Compound	System	Functional	Remark	Result
amorphous In-Ga-Zn-O (In:Ga:Zn = 5:1:6)	O atom (bonded to 2 In and 2 Zn; 3.27 Å from the defect) at interstitial H (charge -1; as a hydroxyl; nearest metals Zn at 2.6 Å, In at 2.7 Å, Ga at 2.8 Å, Zn at 2.8 Å and In at 2.8 Å)	DFT (r2SCAN)	not checked against measurements; a learned potential made the glass; it may ionize in a larger cell; metals trap two of the electrons, and in HSE06 such forms are almost never as stable as charge +1; without the cell's charged background, about 0.2 eV higher per unit of positive charge; with the core hole its sign may differ	initial-state chemical shift of the O 1s binding energy from its mean in the defect-free film -0.34 eV; O 1s binding energy shift without final-state effects, relative to the same atom in the absence of the defect 0.01 eV
amorphous In-Zn oxide (In:Zn = 1:1)	O atom (bonded to 2 In and 2 Zn; 3.71 Å from the defect) at interstitial H (charge +1; as a hydroxyl; nearest metals In at 2.4 Å, Zn at 2.4 Å, In at 2.7 Å, Zn at 2.7 Å and In at 2.7 Å)	DFT (r2SCAN)	such values missed their lab check; a learned potential made the glass	C_Q(¹⁷O) -3.62 MHz; electric field gradient asymmetry parameter 0.34